DFT results

Task: estimate the r2SCAN on HSE06 geometries result for Si_{Hf} in tetragonal HfSiO4 (hafnium orthosilicate) in I4_1/amd (charge -1, spin 1/2, about C1 symmetry, nucleus: O with 2 Si at 1.65 to 1.75 Å and 1 Hf at 2.35 Å, 1.75 Å from the atom with the most spin).
Answer: electric quadrupole interaction constant eQV_zz/h of O-17 -4.85 MHz and net spin within the atom's Voronoi cell 0.047 electrons

Task: estimate the HSE result for V_{La} in hexagonal lanthanum(III) oxide (charge 0, spin 1/2, about C1 symmetry, nucleus: O with 1 O at 1.33 Å and 5 La at 2.78 to 2.91 Å, 1.33 Å from the atom with the most spin) (remark: a lower, rearranged state exists; the state is in doubt; the sign means little, as η is near 1).
Answer: electric quadrupole interaction constant eQV_zz/h of O-17 -13.8 MHz and asymmetry parameter η 0.97

Task: estimate the r2SCAN on HSE06 geometries result for Ga_{Hf} in monoclinic HfZrO4 (hafnium zirconate) in Pc (polar orthorhombic phase, Hf and Zr in alternate (001) planes, charge +1, spin 1, about C1 symmetry, nucleus: O with 1 Hf at 2.05 Å and 2 Zr at 2.05 to 2.17 Å, 2.77 Å from the atom with the most spin) (remark: a lower, rearranged state exists).
Answer: electric quadrupole interaction constant eQV_zz/h of O-17 -1.68 MHz and net spin within the atom's Voronoi cell 0.044 electrons

Task: estimate the r2SCAN on HSE06 geometries result for Ga_{Al} in corundum (aluminium oxide) (charge +1, spin 1/2, about C1 symmetry, nucleus: O with 3 Al at 1.87 to 1.95 Å and 1 Ga at 2.04 Å, 2.67 Å from the atom with the most spin).
Answer: electric quadrupole interaction constant eQV_zz/h of O-17 2.33 MHz and net spin within the atom's Voronoi cell 0.026 electrons

Q: What does r2SCAN on HSE06 geometries give for the Mg_{Zn}–V_{Zn} complex in wurtzite zinc(II) oxide (charge +1, spin 3/2, about Cs symmetry, nucleus: O with 2 Zn at 1.91 Å and 1 Mg at 1.92 Å, 3.44 Å from the atom with the most spin)?
A: The electric quadrupole interaction constant eQV_zz/h of O-17 is 2.80 MHz and the net spin within the atom's Voronoi cell is 0.208 electrons.

Q: What does r2SCAN on HSE06 geometries give for C_{O} in m-hafnium dioxide (charge +3, spin 1/2, on the O site with 3 Hf at a mean 2.08 Å, about C1 symmetry, nucleus: O with 1 C at 1.40 Å and 3 Hf at 2.19 to 2.60 Å, 1.4 Å from the atom with the most spin)?
A: The electric quadrupole interaction constant eQV_zz/h of O-17 is -7.93 MHz and the net spin within the atom's Voronoi cell is 0.094 electrons.

Q: What does r2SCAN on HSE06 geometries give for Sn_{Si} in low quartz (silicon dioxide) (charge -1, spin 1/2, about C1 symmetry, nucleus: O with 2 Si at 1.61 to 1.62 Å, 3.33 Å from the atom with the most spin) (remark: a lower, rearranged state exists)?
A: The electric quadrupole interaction constant eQV_zz/h of O-17 is -5.27 MHz and the net spin within the atom's Voronoi cell is 0.038 electrons.

Q: What does r2SCAN on HSE06 geometries give for the B_{Si}–O_{i} complex in 4H-carborundum (4H polytype, charge 0, spin 1/2, on the hexagonal site of Si, about C1 symmetry, nucleus: O with 1 B at 1.38 Å and 1 C at 1.44 Å, part of the defect, 2.29 Å from the atom with the most spin)?
A: The electric quadrupole interaction constant eQV_zz/h of O-17 is -9.82 MHz and the net spin within the atom's Voronoi cell is 0.070 electrons.

Q: What does r2SCAN on HSE06 geometries give for the Hf_{In}–O_{i} complex in monoclinic InGaZnO4 (indium gallium zinc oxide) in P2/m (Ga and Zn ordered in rows, charge 0, spin 1/2, on the In site with 6 O at a mean 2.19 Å, about Cs symmetry, nucleus: O with 1 O at 2.02 Å, 1 Zn at 2.07 Å, 1 Hf at 2.08 Å and 1 In at 2.08 Å, part of the defect and with the most spin, mean of 2 alike) (remark: this charge is never the stable one)?
A: The electric quadrupole interaction constant eQV_zz/h of O-17 is -5.09 MHz and the net spin within the atom's Voronoi cell is 0.475 electrons.

Q: What does r2SCAN on HSE06 geometries give for the V_{Si}–O_{i} complex in diamond cubic elemental silicon (charge -1, spin 1/2, about C2v symmetry, nucleus: O with 2 Si at 1.68 Å, part of the defect, 3.05 Å from the atom with the most spin)?
A: The electric quadrupole interaction constant eQV_zz/h of O-17 is -6.62 MHz and the net spin within the atom's Voronoi cell is 0.025 electrons.

Q: What does PBEsol on HSE06 geometries give for Cr on Ga's site in β-Ga2O3 in C2/m (charge +2, spin 1/2, on the Ga site with 4 O at a mean 1.84 Å, about Cs symmetry, nucleus: O with 1 Cr at 1.69 Å and 1 Ga at 2.14 Å, 1.69 Å from the atom with the most spin) (remark: the sign means little, as η is near 1)?
A: The electric quadrupole interaction constant eQV_zz/h of O-17 is 2.07 MHz.

Task: estimate the HSE result for As_{O} in monoclinic zirconium oxide (charge +2, spin 1/2, on the O site with 3 Zr at a mean 2.09 Å, about C1 symmetry, nucleus: O with 3 Zr at 2.10 to 2.23 Å and 1 As at 2.28 Å, 2.28 Å from the atom with the most spin) (remark: this charge is never the stable one; the sign means little, as η is near 1).
Answer: electric quadrupole interaction constant eQV_zz/h of O-17 2.09 MHz and asymmetry parameter η 0.94